{"formula": "COH on Si-terminated tetragonal MoSi2(112)", "xc": "rev-vdW-DF2", "remark": "this method missed its lab check", "formation energy (against CH4(g), H2O(g) and H2(g)) [eV]": 1.87}
{"formula": "CN adsorbed on Pt(111)", "xc": "rev-vdW-DF2", "remark": "this method missed its lab check", "formation energy (against CH4(g), NH3(g) and H2(g)) [eV]": 2.64}
{"formula": "Cl on O's site in amorphous In-Ga-Zn oxide (In:Ga:Zn = 2:1:2)", "case": "mean over sites, Fermi level at the conduction band minimum, against ½Cl2 and ½O2", "xc": "HISS", "remark": "a learned potential made the glass; not checked against measurements", "formation energy (charge +1) [eV]": 2.40}
{"formula": "Cl_i in a-In-Ga-Zn-O (In:Ga:Zn = 2:3:1)", "case": "at a site where it rests at charge -1 as a chloride ion, with Cl bonded to In at 2.45 Å, Ga at 2.68 Å, In at 2.89 Å, Fermi level at the conduction band minimum, against ½Cl2", "xc": "HSE06 (relaxed in HSE06)", "remark": "a learned potential made the glass; not checked against measurements; one site in one model; includes a lasting rearrangement of the glass", "formation energy (charge -1) [eV]": -0.20}
{"formula": "adsorbed Al(CH3)2 on Al-terminated Al3Ti(110)", "xc": "r2SCAN+rVV10//rev-vdW-DF2", "remark": "the same calculation in rev-vdW-DF2 missed its lab check; some starts fell apart, so it may be short-lived", "formation energy (against Al(s), CH4(g) and H2(g)) [eV]": 0.50}
{"formula": "HCOO adsorbed on Ru(0001) precovered with 1.9 (Cp) per nm²", "case": "1.59 nm² cell", "xc": "optB88-vdW//rev-vdW-DF2", "remark": "the same calculation in rev-vdW-DF2 missed its lab check on clean surfaces", "formation energy (against H2O(g), CH4(g) and H2(g)) [eV]": 0.29}
{"formula": "N on O's site in amorphous InGaZnO4", "case": "at an O site originally bonded to Ga at 1.91 Å, In at 2.14 Å, In at 2.26 Å, In at 2.33 Å, Fermi level at the conduction band minimum, against ½N2 and ½O2", "xc": "HISS", "remark": "a learned potential made the glass; not checked against measurements, and a related check on crystals missed; a single hole may be bound too weakly; one site in one model", "formation energy (charge 0) [eV]": 5.06}
{"formula": "interstitial H near the a-ZrO2/a-SiO2 interface", "case": "0.8 Å into the amorphous SiO2 from interface 1, bonded to 1 O at charge +1, bonded to 1 Zr at charge -1, Fermi level at the VBM of amorphous ZrO2, against H2 molecules", "xc": "HSE", "remark": "one site in one model; the H stays a proton, with its electrons on the stack's own atoms; not converged with the cell's size; not checked against measurements", "formation energy (charge 0) [eV]": 1.53}
{"formula": "SiCl2N(C(CH3)(NCH3))(CH3) fragment on Ni–Si-terminated NiSi (111)", "xc": "optB88-vdW//rev-vdW-DF2", "remark": "the same calculation in rev-vdW-DF2 missed its lab check", "formation energy (against CH4(g), NH3(g), SiH4(g), HCl(g) and H2(g)) [eV]": -0.19}
{"formula": "indium on the hafnium site near the interface of a-HfO2 on a-InGaZn4O7", "case": "1.1 Å into the amorphous HfO2 from interface 1, at a site bonded to 7 O, Fermi level at the VBM of amorphous InGaZn4O7, against tetragonal In and hcp Hf", "xc": "r²SCAN", "remark": "one site in one model; not checked against measurements", "formation energy (charge -1) [eV]": 7.81}
{"formula": "adsorbed BBB on Si-terminated NiSi2(111)", "xc": "optB88-vdW//rev-vdW-DF2", "remark": "the same calculation in rev-vdW-DF2 missed its lab check; the surface itself rearranges", "formation energy (against BH3(g) and H2(g)) [eV]": -0.24}
{"formula": "one F atom replacing one O atom in amorphous In-Ga-Zn oxide (In:Ga:Zn atomic ratio 1:1:4)", "case": "at an O site originally bonded to Ga at 1.84 Å, Zn at 1.99 Å, In at 2.18 Å, Zn at 2.25 Å, Fermi level at the conduction band minimum, against ½F2 and ½O2", "xc": "r²SCAN", "remark": "a learned potential made the glass; not checked against measurements; one site in one model; in a larger cell the conduction band may take its electrons", "formation energy (charge -1) [eV]": 0.21}
{"formula": "CH3CCHCCH3 adsorbed on Co/Si-terminated CoSi2(110)", "xc": "RPBE//rev-vdW-DF2", "remark": "the same calculation in rev-vdW-DF2 missed its lab check", "formation energy (against CH4(g) and H2(g)) [eV]": 5.07}
{"formula": "SiHN(C(CH3)(NCH3))(CH3) adsorbed on Ru/Si-terminated CsCl-type RuSi(110)", "xc": "optB88-vdW//rev-vdW-DF2", "remark": "the same calculation in rev-vdW-DF2 missed its lab check", "formation energy (against CH4(g), NH3(g), SiH4(g) and H2(g)) [eV]": 2.28}
{"formula": "SiCl2SiCl3 adsorbed on Si-terminated PtSi(011) (axes b < a < c)", "xc": "optB88-vdW//rev-vdW-DF2", "remark": "the same calculation in rev-vdW-DF2 missed its lab check", "formation energy (against HCl(g), SiH4(g) and H2(g)) [eV]": -5.50}
{"formula": "one F atom replacing one O atom in amorphous In-Ga-Zn oxide (In:Ga:Zn atomic ratio 1:2:1)", "case": "at an O site originally bonded to Ga at 1.85 Å, Ga at 1.86 Å, In at 2.22 Å, Fermi level at the conduction band minimum, against ½F2 and ½O2", "xc": "HSE06 (relaxed in HSE06)", "remark": "a learned potential made the glass; not checked against measurements; one site in one model", "formation energy (charge +1) [eV]": -0.72, "formation energy (charge -1) [eV]": 0.33}
{"formula": "interstitial O in amorphous In-Ga-Zn oxide (In:Ga:Zn = 1:4:1)", "case": "at a site where it rests at charge 0 as a peroxide ion, with O bonded to Ga at 2.03 Å, Ga at 2.10 Å, and O bonded to Zn at 2.03 Å, In at 2.17 Å, In at 2.25 Å, Fermi level at the conduction band minimum, against ½O2", "xc": "DD-PBE0", "remark": "a learned potential made the glass; not checked against measurements, and a related check on crystals missed; one site in one model", "formation energy (charge 0) [eV]": 0.88, "formation energy (charge -2) [eV]": -3.05}
{"formula": "Ta(NH3)I4 adsorbed on (10-11)-oriented ε-TaN terminated by nitrogen atoms", "xc": "optB88-vdW//rev-vdW-DF2", "remark": "the same calculation in rev-vdW-DF2 missed its lab check; some starts fell apart, so it may be short-lived", "formation energy (against Ta(s), HI(g), NH3(g) and H2(g)) [eV]": -9.02}
{"formula": "CCHCHCCC adsorbed on IrAl(110) exposing both Al and Ir atoms", "xc": "RPBE//rev-vdW-DF2", "remark": "the same calculation in rev-vdW-DF2 missed its lab check", "formation energy (against CH4(g) and H2(g)) [eV]": 10.24}
{"formula": "SiN adsorbed on CoSi(100) exposing both Co and Si atoms", "xc": "rev-vdW-DF2", "remark": "this method missed its lab check", "formation energy (against NH3(g), SiH4(g) and H2(g)) [eV]": -0.09}
{"formula": "O_i in a-In-Ga-Zn-O (In:Ga:Zn = 1:3:2)", "case": "at a site where it rests at charge 0 as a peroxide ion, with O bonded to Zn at 1.98 Å, Zn at 2.07 Å, and O bonded to Ga at 1.85 Å, Ga at 2.13 Å, Fermi level at the conduction band minimum, against ½O2", "xc": "HSE06 (relaxed in HSE06)", "remark": "a learned potential made the glass; not checked against measurements, and a related check on crystals missed; one site in one model", "formation energy (charge 0) [eV]": 0.98}
{"formula": "F_i in a-In-Ga-Zn-O (In:Ga:Zn = 1:1:2)", "case": "at a site where it rests at charge -1 as a fluoride ion, with F bonded to Zn at 2.27 Å, In at 2.29 Å, In at 2.31 Å, Fermi level at the conduction band minimum, against ½F2", "xc": "HISS", "remark": "a learned potential made the glass; not checked against measurements; one site in one model", "formation energy (charge -1) [eV]": -3.71}
{"formula": "O vacancy with two H inside, in amorphous GaZnO (cation ratio Ga:Zn = 2:1)", "case": "mean over sites, Fermi level at the conduction band minimum, against ½O2 and ½H2", "xc": "DD-PBE0", "remark": "a learned potential made the glass; not checked against measurements", "formation energy (charge +2) [eV]": 5.43, "formation energy (charge 0) [eV]": 4.19}
{"formula": "nitrogen substituting for oxygen in amorphous indium zinc oxide with In:Zn = 1:2", "case": "at an O site originally bonded to Zn at 1.95 Å, Zn at 2.03 Å, In at 2.12 Å, In at 2.51 Å, Fermi level at the conduction band minimum, against ½N2 and ½O2", "xc": "DD-PBE0", "remark": "a learned potential made the glass; not checked against measurements, and a related check on crystals missed; a single hole may be bound too weakly; one site in one model", "formation energy (charge 0) [eV]": 4.66}
{"formula": "nitrogen substituting for oxygen in amorphous indium zinc oxide with In:Zn = 2:1", "case": "at an O site originally bonded to In at 2.10 Å, In at 2.18 Å, In at 2.26 Å, In at 2.26 Å, Fermi level at the conduction band minimum, against ½N2 and ½O2", "xc": "HSE", "remark": "a learned potential made the glass; not checked against measurements, and a related check on crystals missed; one site in one model", "formation energy (charge +1) [eV]": 4.65, "formation energy (charge -1) [eV]": 4.50}
{"formula": "SiCl(CH3)2(ads) on Co(0001)", "xc": "optB88-vdW//rev-vdW-DF2", "remark": "the same calculation in rev-vdW-DF2 missed its lab check; some starts fell apart, so it may be short-lived", "formation energy (against CH4(g), SiH4(g), HCl(g) and H2(g)) [eV]": -1.68}
{"formula": "nitrogen substituting for oxygen in amorphous indium zinc oxide with In:Zn = 1:5", "case": "mean over sites, Fermi level at the conduction band minimum, against ½N2 and ½O2", "xc": "DD-PBE0", "remark": "a learned potential made the glass; not checked against measurements, and a related check on crystals missed; a single hole may be bound too weakly", "formation energy (charge 0) [eV]": 4.75}
{"formula": "amorphous indium gallium oxide (In:Ga = 1:2 in atomic ratio) with interstitial hydrogen", "case": "mean over sites, Fermi level at the conduction band minimum, against ½H2", "xc": "r²SCAN", "remark": "a learned potential made the glass; not checked against measurements; some of its traps are shallow in r2SCAN, and may ionise in a larger cell", "formation energy (charge -1) [eV]": 0.82}
{"formula": "one N atom replacing one O atom in amorphous In-Ga-Zn oxide (In:Ga:Zn atomic ratio 5:1:3)", "case": "at an O site originally bonded to Ga at 1.88 Å, In at 2.16 Å, In at 2.18 Å, In at 2.23 Å, Fermi level at the conduction band minimum, against ½N2 and ½O2", "xc": "HISS", "remark": "a learned potential made the glass; not checked against measurements, and a related check on crystals missed; one site in one model", "formation energy (charge +1) [eV]": 6.11, "formation energy (charge -1) [eV]": 4.49}
{"formula": "Rh(C2H5)F3 adsorbed on Al/Rh-terminated RhAl(110)", "xc": "optB88-vdW//rev-vdW-DF2", "remark": "the same calculation in rev-vdW-DF2 missed its lab check", "formation energy (against Rh(s), CH4(g), HF(g) and H2(g)) [eV]": -0.62}
{"formula": "atomic N on CN-precovered Rh(111) (2.0 CN/nm²)", "case": "1.01 nm² cell", "xc": "rev-vdW-DF2", "remark": "this method missed its lab check on clean surfaces", "formation energy (against NH3(g) and H2(g)) [eV]": 0.42, "change in adsorption energy from the clean surface (positive if weaker) [eV]": 0.07}
{"formula": "near-interfacial oxygen vacancy in the Al2O3/Ge(001) system", "case": "3.4 Å into the amorphous Al2O3 from interface 2, the lower (001) face of Ge against Al2O3, at a site bonded to 3 Al, Fermi level at the VBM of Ge, against O2 molecules", "xc": "r²SCAN", "remark": "one site in one model; a nearby site is lower; a lower state of another sort isn't counted; includes a wider rearrangement of the stack; not checked against measurements", "formation energy (charge 0) [eV]": 6.64}